Calculated properties

Calculations on Rh₂CoCuAl₄ (R-3m, no. 166) with PET-OMat-S (machine-learned potential) yield an arithmetic mean of the Voigt and Reuss shear moduli of 33.79 GPa, a Hill Young's modulus E$_{H}$ of 94.84 GPa, an elastic tensor component C$_{11}$ of 267.7 GPa, an elastic tensor component C$_{12}$ of 129.2 GPa, an elastic tensor component C$_{13}$ of 96.02 GPa and an elastic tensor component C$_{33}$ of 297.1 GPa.